Computed values

- yttrium interstitial in hydrogenated SiCN glass, 39 at.% hydrogen, charge +1, Fermi level at mid-gap, mean over cells' lowest sites: DD-PBE0 on r2SCAN geometries (remark: not checked against measurements; the glass is a bond-switching model) solution energy relative to a free Y atom -4.96 eV
- fluorinated silica glass (SiOF) at 7 at.% F (simulated as Si36F8O68), one Kr atom, at one cell's lowest site, centred 3.35 Å from the nearest atom of the undisturbed glass, closest contact Kr to F 3.39 Å: r2SCAN+rVV10 (remark: not checked against measurements; the glass is a bond-switching model) incorporation energy E_inc (free-gas reference, negative means bound) -0.27 eV, change in zero-point energy on dissolution 0.00 eV
- amorphous hydrogenated silicon nitride (SiN:H) with 20 atomic percent hydrogen (simulation cell Si44N62H26), one Ne atom, at one cell's lowest site, centred 2.12 Å from the nearest atom of the undisturbed glass, closest contact Ne to H 2.16 Å: r2SCAN+rVV10 (remark: not checked against measurements; the glass is a bond-switching model) incorporation energy E_inc (free-gas reference, negative means bound) -0.02 eV, change in zero-point energy on dissolution 0.02 eV
- organosilicate glass (SiCOH) with one methyl group to three Si (modelled as Si30C10O55H30), one triplet O2 molecule, at one cell's lowest site, centred 2.56 Å from the nearest atom of the undisturbed glass, closest contact O to H 2.65 Å: PBE0-D3(BJ) on r2SCAN+rVV10 geometries (remark: not checked against measurements; the glass is a bond-switching model; the search can miss sites where the gas takes an electron or reacts) incorporation energy E_inc (free-gas reference, negative means bound) -0.19 eV
- orthorhombic Ni1 Si1 in Pnma, No. 62, P at a vacancy trap on the Ni sublattice, P next to 5 Ni and 3 Si, one Si atom moved from its own site to a site of Ni, including the vacancy's formation, P taken from P2 gas, removed Ni referred to the pure element: RPBE on rescaled r2SCAN geometries (remark: not checked against measurements) energy of solution ΔE_sol (ZPE not included) 2.06 eV, dissolution energy with r2SCAN zero-point correction 2.10 eV
- NbN in P-6m2, Al on N's site, rich limits set by the pure elements or spontaneous vacancies, ignoring other compounds: PBEsol on r2SCAN geometries (remark: not checked against measurements) Al impurity formation energy in the Nb-rich limit, referenced to bulk Al 6.18 eV, Al impurity formation energy in the N-rich limit, referenced to bulk Al 8.84 eV
- hexagonal Si3 Ti5 in P6_3/mcm, No. 193, Cu atom occupying a Si lattice site, rich limits set by the pure elements or spontaneous vacancies, ignoring other compounds: PBEsol on r2SCAN geometries (remark: not checked against measurements) Cu impurity formation energy in the Ti-rich limit, referenced to bulk Cu 0.06 eV, Cu impurity formation energy in the Si-rich limit, referenced to bulk Cu 2.30 eV
- hydrogenated amorphous silicon carbonitride (a-SiCN:H, 39 at.% H, Si36N22C28H54 cell), one Cl2 molecule, at one cell's lowest site, centred 2.69 Å from the nearest atom of the undisturbed glass, closest contact Cl to H 2.37 Å: rev-vdW-DF2 on r2SCAN+rVV10 geometries (remark: not checked against measurements; the glass is a bond-switching model; for the intact gas, which may also react with the glass) incorporation energy E_inc (free-gas reference, negative means bound) -0.34 eV
- an extra Au atom in amorphous Ta2N, relaxed from the largest voids, mean over sites: PBEsol on r2SCAN geometries (remark: not checked against measurements; a learned potential made the glass; the glass settled further at some sites) solution energy with bulk gold as the reference state 0.02 eV
- interstitial La atom in phosphosilicate glass with P/Si ratio 1/8, charge 0, mean over cells' lowest sites: DFT (r2SCAN) (remark: not checked against measurements; the glass is a bond-switching model) solution energy with bulk lanthanum as the reference state -2.19 eV, solution energy relative to a free La atom -6.11 eV
- a-Al2O3, one He atom, at one cell's lowest site, centred 2.34 Å from the nearest atom of the undisturbed glass, closest contact He to Al 2.36 Å: r2SCAN on r2SCAN+rVV10 geometries (remark: not checked against measurements; a learned potential made the glass) incorporation energy E_inc (free-gas reference, negative means bound) 0.29 eV
- TiAl3 in I4/mmm, Co on Al's site, the lowest of the inequivalent sites, rich limits set by the pure elements or spontaneous vacancies, ignoring other compounds: PBEsol on r2SCAN geometries (remark: not checked against measurements) Co impurity formation energy in the Ti-rich limit, referenced to bulk Co 0.35 eV, Co impurity formation energy in the Al-rich limit, referenced to bulk Co 0.89 eV
- hydrogenated amorphous carbon (a-C:H) with 36% H (modelled as C96H54), one Cl2 molecule, at one cell's lowest site, centred 1.14 Å from the nearest atom of the undisturbed glass, closest contact Cl to H 2.44 Å: r2SCAN on r2SCAN+rVV10 geometries (remark: not checked against measurements; the glass is a bond-switching model; for the intact gas, which may also react with the glass) incorporation energy E_inc (free-gas reference, negative means bound) 2.14 eV
- cubic Co1 Si1 in P2_13, No. 198, C interstitial, most stable site, C taken from CH4 with release of H2: RPBE on rescaled r2SCAN geometries (remark: not checked against measurements) energy of solution ΔE_sol (ZPE not included) 5.45 eV, dissolution energy with r2SCAN zero-point correction 4.93 eV
- cubic N1 Ti1 in Fm-3m, No. 225, Al atom occupying a Ti lattice site: DFT (r2SCAN) (remark: not checked against measurements) defect formation energy of dissolved Al, chemical potentials fixed by bulk Al and bulk Ti 1.64 eV
- low-density SiO2 glass, one H2O molecule, at one cell's lowest site, centred 2.45 Å from the nearest atom of the undisturbed glass, closest contact H to O 2.06 Å: r2SCAN on r2SCAN+rVV10 geometries (remark: not checked against measurements; the glass is a bond-switching model) incorporation energy E_inc (free-gas reference, negative means bound) -0.39 eV
- cubic Ir in Fm-3m, No. 225, I bound to a monovacancy, I next to 12 Ir, including the vacancy's formation, I taken from HI with release of H2: DFT (r2SCAN) (remark: not checked against measurements) energy of solution ΔE_sol (ZPE not included) 4.92 eV, E_sol (with ZPE) 4.93 eV
- amorphous SiBCN containing 8 atomic percent hydrogen (modeled as Si28B24N54C8H10), one H2O molecule, at one cell's lowest site, centred 1.89 Å from the nearest atom of the undisturbed glass, closest contact O to B 1.59 Å: PBE0-D3(BJ) on r2SCAN+rVV10 geometries (remark: not checked against measurements; the glass is a bond-switching model; for the intact gas, which may also react with the glass) incorporation energy E_inc (free-gas reference, negative means bound) -0.77 eV
- trigonal N1 Nb2 in P-31m, No. 162, Co atom occupying a Nb lattice site, rich limits set by the pure elements or spontaneous vacancies, ignoring other compounds: PBEsol on r2SCAN geometries (remark: not checked against measurements) Co impurity formation energy in the Nb-rich limit, referenced to bulk Co 2.49 eV, Co impurity formation energy in the N-rich limit, referenced to bulk Co 0.88 eV
- an extra Cu atom in amorphous ZnSnO3, charge +1, Fermi level at mid-gap, mean over cells' lowest sites: DFT (r2SCAN) (remark: not checked against measurements; a learned potential made the glass) solution energy with bulk copper as the reference state -0.27 eV, solution energy relative to a free Cu atom -4.17 eV
- cubic Al1 Co1 in Pm-3m, No. 221, S at a vacancy trap on the Al sublattice, S next to 8 Co and 6 Al, including the vacancy's formation, S taken from H2S with release of H2, removed Al referred to the pure element: RPBE on rescaled r2SCAN geometries (remark: not checked against measurements; run without spin, though r2SCAN would give the crystal moments) energy of solution ΔE_sol (ZPE not included) 3.28 eV, dissolution energy with r2SCAN zero-point correction 3.19 eV
- cubic Mo in Im-3m, No. 229, He interstitial, most stable site, He next to 4 Mo, He taken from He gas: RPBE on rescaled r2SCAN geometries (remark: not checked against measurements) energy of solution ΔE_sol (ZPE not included) 5.48 eV, dissolution energy with r2SCAN zero-point correction 5.57 eV
- Mg interstitial in a-WN, relaxed from the largest voids, mean over sites: PBEsol on r2SCAN geometries (remark: not checked against measurements; a learned potential made the glass; the glass settled further at some sites) solution energy with bulk magnesium as the reference state -1.39 eV
- Si32P4O74 supercell representing PSG with Si/P = 8, one CH4 molecule, at one cell's lowest site, centred 3.27 Å from the nearest atom of the undisturbed glass, closest contact H to O 2.67 Å: r2SCAN+rVV10 (remark: not checked against measurements; the glass is a bond-switching model) incorporation energy E_inc (free-gas reference, negative means bound) -0.37 eV, change in zero-point energy on dissolution 0.05 eV
- tetragonal N1 Ti2 in P4_2/mnm, No. 136, Au atom occupying a N lattice site, rich limits set by the pure elements or spontaneous vacancies, ignoring other compounds: PBEsol on r2SCAN geometries (remark: not checked against measurements) Au impurity formation energy in the Ti-rich limit, referenced to bulk Au 3.83 eV, Au impurity formation energy in the N-rich limit, referenced to bulk Au 8.25 eV
- hexagonal Si2 Ta1 in P6_222, No. 180, Ni atom occupying a Si lattice site, rich limits set by the pure elements or spontaneous vacancies, ignoring other compounds: PBEsol on r2SCAN geometries (remark: not checked against measurements) Ni impurity formation energy in the Ta-rich limit, referenced to bulk Ni -0.31 eV, Ni impurity formation energy in the Si-rich limit, referenced to bulk Ni 0.57 eV
- single Ru impurity atom in glassy SiOₓ with x = 1.5, charge +1, Fermi level at mid-gap, mean over cells' lowest sites: DD-PBE0 on r2SCAN geometries (remark: not checked against measurements; the glass is a bond-switching model) solution energy relative to a free Ru atom -2.32 eV
- hexagonal Mo1 P1 in P-6m2, No. 187, Cu interstitial: optB86b-vdW on r2SCAN geometries (remark: not checked against measurements) impurity formation energy of Cu with μ_Cu = E_bulk(Cu) 3.29 eV
- an extra Ru atom in amorphous W36Si14N50, relaxed from the largest voids, mean over sites: DFT (r2SCAN) (remark: not checked against measurements; a learned potential made the glass; the glass settled further at some sites) solution energy with bulk ruthenium as the reference state 0.86 eV
- an extra Fe atom in amorphous SiO2, charge 0, mean over cells' lowest sites: PBEsol on r2SCAN geometries (remark: not checked against measurements; a learned potential made the glass) solution energy with bulk iron as the reference state 3.93 eV, solution energy relative to a free Fe atom -1.73 eV
- cubic W in Im-3m, No. 229, N interstitial, most stable site, N next to 6 W, N taken from NH3 with release of H2: PBEsol on rescaled r2SCAN geometries (remark: the same calculation in r2SCAN missed its lab check on heats of solution) energy of solution ΔE_sol (ZPE not included) 2.38 eV, dissolution energy with r2SCAN zero-point correction 1.97 eV
- ZrN in Fm-3m, Ag on N's site: PBEsol on r2SCAN geometries (remark: not checked against measurements) solution energy of Ag relative to bulk Ag and N2 8.06 eV